{"formula": "β-Si₃N₄(0001) functionalized with NH₂ at 6.0/nm² and NH at 6.0/nm²", "case": "band of the rock of NH2 bonded to Si (one mode per cell) at the reacting site before the step N-HfCl3* + N2H4 → N-HfCl2(NHNH2)* + HCl (earlier: HfCl4 binds at N-H and loses Cl as HCl), 1.5 nm² per periodic cell", "xc": "r²SCAN+rVV10", "remark": "not checked against measurements; less sure, as it couples to atoms that were held", "infrared intensity I_⊥ (per cell, field perpendicular to the surface plane) [km/mol]": 14}
{"formula": "cubic carbon", "sg": "Fd3̄m", "case": "Na_i at the Lomer dislocation, Burgers vector 1/2⟨110⟩, line along ⟨110⟩, glide plane (001), core structure: 5/7 ring, one defect per 10.1 Å of line", "xc": "r2SCAN meta-GGA", "remark": "the crystal between the cell's cores is strongly sheared", "nearest-neighbor distance of Na at the dislocation core, charge state 0 [Å]": 1.94, "net atomic charge of Na at the dislocation core from Löwdin population analysis, charge state 0 [e]": 0.82, "Hirshfeld moment on the Na atom at the dislocation core (q = 0) [μ_B]": 0.03, "distance of the lowest-energy site from the dislocation core centre, charge state 0 [Å]": 0.1, "excess Voronoi volume of its most stable site in the clean dislocation core, for charge state 0 [%]": 11.7}
{"formula": "Si-C oxidation in Si(OH)₂F-CH₂SiH₃ (SiC or SiCO cluster model) by peroxyethanoic acid, aqueous", "case": "explicit solvation by 3 extra waters, 1 molar etchant, oxidation in more than one elementary step", "xc": "LC-ωPBE-D3(BJ)/SMD//B3LYP-D4", "remark": "this method missed its lab check", "effective activation Gibbs energy at 25 °C (maximum rise above the lowest preceding minimum, reactants included) [kJ mol⁻¹]": 175.4, "log₁₀(k_TST/s⁻¹) per bond (25 °C, [etchant] = 1 M)": -17.9}
{"formula": "InH₂F + H₂ → InH₃ + HF TS (protolysis, gas phase)", "case": "on the S = 0 spin surface", "xc": "ωB97X-D3(BJ)", "r(In–F) for the bond being broken [Å]": 2.21, "Mayer bond order of the breaking In–F bond": 0.38, "H···H distance (breaking bond) [Å]": 1.02, "breaking-bond H-H bond order (Mayer)": 0.46, "length of the forming In–H bond [Å]": 1.97, "Mayer's bond order for the nascent indium-hydrogen bond": 0.47}
{"formula": "an N vacancy near the interface of amorphous Al2O3 on amorphous Si3N4", "case": "3.1 Å into the amorphous Si3N4 from interface 2, at a site bonded to 3 Si", "xc": "HSE06 hybrid DFT", "remark": "one site in one model; not converged with the cell's size; this method missed its lab check", "(+1/-1) charge transition level above the VBM of amorphous Si₃N₄ [eV]": 2.73, "E_CBM(a-Si₃N₄) − ε(+1/-1) [eV]": 1.72, "(+1/-1) charge transition level above the VBM of amorphous Al₂O₃ [eV]": 4.86, "E_CBM(a-Al₂O₃) − ε(+1/-1) [eV]": 0.58}
{"formula": "amorphous Ga-Zn oxide (Ga:Zn = 5:1)", "case": "Ga atom (bonded to 5 O; 3.91 Å from the defect) at an O vacancy (charge +2; the missing O was bonded to 3 Ga; nearest metals Ga at 1.9 Å, Ga at 2.6 Å, Ga at 2.8 Å, Ga at 3.0 Å and Ga at 3.0 Å)", "xc": "r2SCAN meta-GGA", "remark": "such values missed their lab check; a learned potential made the glass; includes a lasting rearrangement of the glass", "C_Q(⁷¹Ga) [MHz]": -10.0, "EFG asymmetry parameter η": 0.89}
{"formula": "bilayer of GaSe-type GaInS2 (S-In-Ga-S from the bottom) on GaSe-type GaInS2 (S-Ga-In-S from the bottom) midway between AbbA BaaB and AbbA CbbC stacking", "case": "site letters run upward through the stack, cations lowercase and anions uppercase", "xc": "r²SCAN+rVV10", "remark": "not checked against measurements", "relative energy with respect to AbbA BaaB stacking [meV per unit cell]": 16.62, "interlayer separation measured between the facing planes of atoms [Å]": 3.204}
{"formula": "2H-tungsten disulfide", "case": "N_S–Nb_W, 2H polytype, at the measured lattice, charge 0, Cs symmetry, local vibrational mode: the 3rd highest of 5", "xc": "RPBE", "harmonic frequency ω [1/cm]": 575}
{"formula": "outward H diffusion at Mo(110)", "case": "weakest-bound adatom at 10.7 H/nm² coverage (6 per cell), other adatoms staying on the surface, most stable site within 2.15 Å below the surface → most stable surface site, tunneling neglected", "xc": "RPBE + harmonic transition-state theory on rescaled rev-vdW-DF2 geometries and vibrations", "remark": "not checked against measurements; rough, as the saddle is mainly a motion of other atoms; the saddle leads to a state with another adatom moved", "base-10 logarithm of the rate constant in s⁻¹ at 200 °C": 13.0, "base-10 logarithm of the rate constant in s⁻¹ at 300 °C": 13.1, "base-10 logarithm of the rate constant in s⁻¹ at 400 °C": 13.1}
{"formula": "amorphous In-Zn oxide (In:Zn = 1:5)", "case": "Zn atom (neighbours O at 1.94, 1.95 and 1.95 Å; H at 1.65 Å; nearest metal Zn at 2.85 Å; 1.65 Å from the defect) at an O vacancy holding two H (charge 0; as two H on metals; the missing O was bonded to 2 In and 2 Zn; nearest metals Zn at 2.1 Å, Zn at 2.1 Å, In at 2.2 Å, In at 2.8 Å and Zn at 3.2 Å)", "xc": "r2SCAN meta-GGA", "remark": "not checked against measurements; a learned potential made the glass; with the core hole its sign may differ", "initial-state ΔBE(Zn 1s) vs. the Zn mean in the defect-free film [eV]": 0.21, "change in the atom's initial-state Zn 1s binding energy on introducing the defect [eV]": 0.36}
{"formula": "fluorosilicate glass (SiOF) with 7% F (modelled as Si36F8O68)", "case": "reaction Si-O + H2S → Si-SH + H-O of one molecule with one Si-O bond, lowest found in a search over such bonds", "xc": "PBE0-D3(BJ) on r²SCAN+rVV10 geometries", "remark": "barely checked against measurements; the glass is a bond-switching model; probably about 0.2 eV too low, to judge by coupled cluster on molecules", "E_TS (vs. free gas + empty glass) [eV]": 1.25}
{"formula": "gas-phase ligand exchange Mo((CH3)3CN)2(N(CH3)2)2 + AlH(CH3)2 → MoH((CH3)3CN)2(N(CH3)2) + Al(N(CH3)2)(CH3)2", "xc": "ωB97X-D3(BJ)", "new Mo–H bond length in the first product [Å]": 1.72, "Mayer bond order of the new Mo-H bond in the first product": 0.90, "Hirshfeld stockholder charge on the first product's molybdenum atom [e]": 0.65, "newly formed Al–N bond distance in product 2 [Å]": 1.78, "Mayer bond order of the new Al-N bond in the second product": 1.14, "Hirshfeld charge on Al in the second product [e]": 0.57}
{"formula": "bilayer of WSiGeN4 (N-Si-N-W-N-Ge-N from the bottom) on MoSi2N4 in AbBcBbA AbBcBbA stacking", "case": "stacking written from the bottom layer up, anion sites capitalized, lattice mismatch fully accommodated by strain", "xc": "DFT-LDA", "remark": "not checked against measurements", "ΔE relative to AbBcBbA BcCaCcB stacking [meV per unit cell]": 44.29, "interlayer separation measured between the facing planes of atoms [Å]": 3.643, "dipole potential step (upper vacuum relative to lower vacuum) [mV]": -542.5}
{"formula": "sinoite (disilicon dinitride oxide)", "case": "Al_Si–Al_Si, charge 0, spin 1, about C1 symmetry, nucleus: N with 1 Si at 1.73 Å and 2 Al at 1.86 to 1.87 Å, with the most spin", "xc": "HSE06 hybrid DFT", "PAW-sphere p spin population of the atom [electrons]": 0.525}
{"formula": "Si-Br bond scission by HF in the halogen-etched Si model cluster Si(SiH₃)₃-Br in water", "case": "6 additional explicit water molecules, 1 M etchant, associative mechanism", "xc": "ωB97M-V/SMD//B3LYP-D4", "remark": "this method missed its lab check; no saddle was found, so a constrained structure stands in for it", "electronic energy of the Si–F bond-forming first transition state with respect to the separated reactants [kJ mol⁻¹]": -27.4}
{"formula": "bare Pt(111)", "case": "ordered monolayer of the amine C12H27N (R-NH2 → RNH2*, R = dodecyl), 4.28 molecules per nm², 2 per cell", "xc": "rev-vdW-DF2", "remark": "this kind of calculation missed its lab check", "film thickness from the topmost atom of the uncoated substrate to the topmost atom of the monolayer, ignoring hydrogen [Å]": 13.4}
{"formula": "(Y, W) co-doped monoclinic Hf₀.₅Zr₀.₅O₂ (P21/c) with 6.25% Y and 3.12% W on the cation sites", "case": "no applied stress, one SQS realization with cell contents Zr₁₅Hf₁₄Y₂WO₆₄", "xc": "DFT (PBEsol)", "average low-frequency dielectric constant at constant strain": 20.1, "lowest principal clamped static permittivity ε^S": 16.2, "middle eigenvalue of the static dielectric tensor at fixed strain": 20.9, "highest principal static k value at fixed strain": 23.1}
{"formula": "hydroxylated (111) surface of bixbyite Y₂O₃ with a bridging OH density of 3.1 nm⁻²", "case": "band of the rock of CH3 bonded to Si (the highest in wavenumber of 3 such; 3 modes per cell) at the reacting site after the step O-H* + SiMe3(NMe2) → O-SiMe3* + HNMe2, 1.9 nm² per periodic cell", "xc": "DFT (PBEsol)", "remark": "not checked against measurements; the product may have lower forms; rough, from few k-points", "integrated IR absorption intensity per cell, summed over both in-plane polarisations [km/mol]": 270}
{"formula": "α-quartz silica", "case": "Ga_Si–Sn_Si, charge 0, spin 1/2, about C1 symmetry, nucleus: O with 1 Si at 1.60 Å and 1 Ga at 1.78 Å, 2.68 Å from the atom with the most spin", "xc": "r²SCAN on HSE06 geometries", "remark": "in a test radical the isotropic part was over 25% off the all-electron value", "isotropic part of the ¹⁷O hyperfine tensor [MHz]": -17.5, "anisotropic part b of the ¹⁷O hyperfine interaction (A∥ = a_iso + 2b) [MHz]": -20.0}
{"formula": "tetragonal ordered Mg₀.₅Zn₀.₅Se", "sg": "P4̄m2", "case": "Nb_Mg defect, ordered alloy", "xc": "r²SCAN+rVV10 with HSE06 band edges", "ZPL position for electron capture by a center of charge +2 [eV]": 2.04, "relaxation energy E_rel (electron capture, initial charge +2) [eV]": 0.33, "average phonon energy for electron capture in charge state +2 [meV]": 27, "HR factor S, lower limit (e⁻ capture, charge state +2)": 12.2, "classical barrier height E_b for radiationless electron capture at defect charge +2 [eV]": 2.25, "emission linewidth at 300 K for electron capture by the +2 charge state [eV]": 0.32}
{"formula": "clean Ta(110)", "case": "C atom (bonded to H, 2 C and O) of intact adsorbed iPrOH, areal coverage of 0.81 per square nanometer", "xc": "r²SCAN+rVV10", "remark": "at best metastable, as a reacted form is lower", "bonded C–H distance [Å]": 1.10, "r(C-C) [Å]": 1.51, "bonded C–O distance [Å]": 1.51, "perpendicular height above the outermost heavy atom of the adsorbate-free substrate [Å]": 3.1}
{"formula": "4H-SiC (space group P6₃mc) in which Tl replaces 2.78% of the C atoms (1.3×10²¹ cm⁻³)", "case": "neutral impurity under periodic boundary conditions, hexagonal-layer site surrounded by 4 Si, site-symmetry group 3m, cell held at the undoped r2SCAN lattice, without spin-orbit coupling", "xc": "HSE06 on r²SCAN geometries", "remark": "not checked against measurements; another form is close in energy, and other methods may prefer it", "calculated change in E_g with doping (host-like valence edge to host-like conduction edge) [eV]": 0.202}
{"formula": "surface step CH₃CH* → CH₃* + CH* on silicon/titanium-terminated C54-TiSi₂(131), cell axes a < b < c", "xc": "harmonic transition-state theory on RPBE//rev-vdW-DF2", "log10(k_f/s⁻¹) at 200 °C": 0.2, "log10(k_f/s⁻¹) at 300 °C": 2.5, "log10(k_f/s⁻¹) at 400 °C": 4.2, "lg(k_rev/s⁻¹) at 300 °C, site-normalised, unit coverages": 3.2}
{"formula": "perovskite SrTiO₃:Ca,Hf (6 Ca_Sr + 6 Hf_Ti per 8 f.u.)", "case": "one special quasirandom structure, stress-free, space group P1, pseudo-cubic axes ordered a ≤ b ≤ c", "xc": "DFT (PBEsol)", "remark": "not checked against measurements; the perovskite cell's tilts and polarity may come from its cation order; omits the quantum motion that keeps real SrTiO3 non-polar; includes local shifts around the defects", "mean Ti polar displacement along the a axis [Å]": 0.041, "b component of the average Ti polar displacement [Å]": 0.032, "average polar shift of Ti in the c direction [Å]": 0.130}
{"formula": "orthorhombic zirconium disilicide", "sg": "Cmcm", "case": "freestanding (010) thin film (t = 3.22 nm), atomic layers: 21, termination: Si on Zr (both faces), unrelaxed first interlayer spacing: 2.14 Å, temperature: 300 K, current direction: [100]", "xc": "RPBE on rescaled r²SCAN geometries", "remark": "not checked against measurements", "width-normalised Sharvin conductance G_Sh/W [G₀/nm]": 14.9, "conductance per unit cross-section in the ballistic limit [×10¹⁵ S/m²]": 0.356, "(G_bal/A)/(G_bal/A)_bulk": 1.04, "conductivity ratio σ/σ_bulk assuming equal, constant relaxation times": 0.876}
{"formula": "amorphous In-Ga-Zn oxide (In:Ga:Zn = 3:2:1)", "case": "In atom (bonded to 5 O; 3.50 Å from the defect) at interstitial H (charge +1; as a hydroxyl; nearest metals Zn at 2.3 Å, In at 2.4 Å, In at 2.6 Å, In at 2.7 Å and In at 3.5 Å)", "xc": "LAK on r²SCAN geometries", "remark": "such values missed their lab check, which had only other elements; a learned potential made the glass", "C_Q(¹¹⁵In) [MHz]": -202}
{"formula": "wurtzite aluminum nitride", "case": "O_N–Sc_Al, charge 0, spin 1/2, about C1 symmetry, nucleus: Al with 4 N at 1.87 to 1.90 Å, 5.28 Å from the atom with the most spin", "xc": "r²SCAN on HSE06 geometries", "remark": "the isotropic part lacks core polarization", "isotropic hyperfine parameter a for ²⁷Al [MHz]": 31.5, "²⁷Al anisotropic hyperfine constant b (A∥ = a + 2b) [MHz]": 1.52}
{"formula": "LaF₃(0001)", "case": "top La atom (originally bonded to 9 F) carrying 2 acnac (the surface has 2 F fewer; acnac = 4-iminopent-2-en-2-olate), 1.33 nm² slab cell", "xc": "r²SCAN+rVV10", "remark": "a state may be metastable", "q_Bader(La) [e]": 2.36, "total Bader charge on the ligands [e]": -1.41, "distance the La atom is displaced outwards [Å]": 0.14, "shortest La–surface bond length [Å]": 2.38, "number of bonds anchoring the lanthanum atom to the surface that remain": 7}
{"formula": "a-InZnO (In:Zn = 2:1)", "case": "In atom (bonded to 5 O and 1 H; to 6 O without the defect; 1.98 Å from the defect) at interstitial H (charge -1; as H on metal; nearest metals Zn at 2.0 Å, In at 2.0 Å, Zn at 2.0 Å, Zn at 2.3 Å and Zn at 3.1 Å)", "xc": "LAK on r²SCAN geometries", "remark": "such values missed their lab check, which had only other elements; a learned potential made the glass; it may ionize in a larger cell; usually not the lowest form at this charge", "C_Q(¹¹⁵In) [MHz]": -150}
{"formula": "non-crystalline InGaZnO₄", "case": "O atom (neighbours Ga at 1.85 Å (which has 4 O), Ga at 1.98 Å (5 O), In at 2.25 Å (5 O); 2.39 Å from the defect) at an O vacancy (charge +2; the missing O was bonded to 2 Ga and 1 Zn; nearest metals Zn at 2.1 Å, Ga at 2.4 Å, Zn at 2.9 Å, Ga at 2.9 Å and In at 3.1 Å), smeared by 1 eV, energy axis anchored to the peak position measured for ZnO", "xc": "LAK with a full core hole on r²SCAN geometries", "remark": "not checked against measurements; a learned potential made the glass", "X-ray absorption cross-section σ at O K-edge peak 1 of 3 [Mb]": 1.08, "O K-edge XAS intensity at the top of peak 2 of 3 (as a cross section) [Mb]": 0.76, "O K-edge XAS peak height (absolute cross section, 3rd of 3 peaks) [Mb]": 0.43}
{"formula": "w-indium nitride", "case": "Feᵢ defect, orientation-averaged, defect charge +2, spin moment 4 μ_B, concentration 1·10²⁰ cm⁻³, neglecting scattering by free electrons and holes", "xc": "HSE06 (partly with r²SCAN force constants) + T-matrix and Boltzmann transport", "remark": "the same calculation in r2SCAN missed its lab check on dopants that give free carriers; the defect's scattering is probably a little low; leaves out scattering by the defect's spin or reorientation", "relative decrease in lattice thermal conductivity κ_L at 300 K [%]": 58, "defect-induced thermal resistivity at 300 K [m K/kW]": 10}
{"formula": "Si(100)-(2×1):H,OH with one of each on every dimer and all OH along the same edge of the row", "case": "O atom (in a molecule with no bond to the surface; bonded to H and C; donating an H bond to O) of intact adsorbed CF3COOH, areal coverage of 0.85 per square nanometer", "xc": "r²SCAN ΔSCF on r²SCAN+rVV10 geometries", "remark": "not checked against measurements; the surface is metastable, as it has a lower form; at best metastable, as a reacted form is lower; less sure, as electrons probably drifted into a level that the hole pulls down", "O 1s core-level shift with respect to the O atom bound to H and C in gaseous CF₃COOH [eV]": -2.75, "ΔE_FS(O 1s) relative to O bonded to H and C in gas-phase CF₃COOH [eV]": -1.96}